Simulation summary

| Crystal | Space group | Method | Calculated band-gap energy [eV] |
|---|---|---|---|
| CaCu2In | R-3m | DFT (r2SCAN) | 0.00 |